{"compound": "Rb2ZrF6", "space_group": "Fm-3m", "method": "RS-DDH", "calculated direct band gap [eV]": 12.24}
{"compound": "COS", "space_group": "R3m", "system": "at 4.5 GPa", "method": "r2SCANh", "calculated direct band gap [eV]": 5.521}
{"compound": "Ag2CdO4", "space_group": "I4_1/a", "method": "DFT-HSE06", "calculated direct band gap [eV]": 2.124}
{"compound": "K2TlPO4", "space_group": "I-42m", "method": "DFT-r2SCAN", "calculated direct band gap [eV]": 3.946}
{"compound": "GaAlAsBi", "space_group": "P3m1", "method": "revM06", "calculated direct band gap [eV]": 1.137}
{"compound": "In5GaAs3PSb2", "space_group": "P1", "system": "-1.2% biaxial strain in the (010) plane", "method": "DFT-HSE06", "calculated direct band gap [eV]": 0.358}
{"compound": "GaAl2As3", "space_group": "I-4m2", "system": "+1% uniaxial strain along [001]", "method": "GLLB-SC", "calculated direct band gap [eV]": 2.182}
{"compound": "AgZn2GaTe4", "space_group": "I-42m", "method": "DFT-HSE06", "calculated direct band gap [eV]": 1.652}
{"compound": "antiperovskite Sr3SnO", "space_group": "Pm-3m", "system": "-1.6% uniaxial strain along [001]", "method": "HSE12", "calculated direct band gap [eV]": 0.230, "strain energy [meV/atom]": 2.921, "tension-positive uniaxial stress [GPa]": -2.199}
{"compound": "Li2ZnGeTe2Se2", "space_group": "P1", "method": "B3LYP", "calculated direct band gap [eV]": 2.704}
{"compound": "CsRbH4N2", "space_group": "Pm", "system": "-1.5% biaxial strain in the (001) plane", "method": "optB86b-vdW", "calculated direct band gap [eV]": 2.020}
{"compound": "β-Bi2Ti4O11", "system": "+0.5% uniaxial strain along [010]", "method": "DFT-PBEsol", "calculated direct band gap [eV]": 2.482}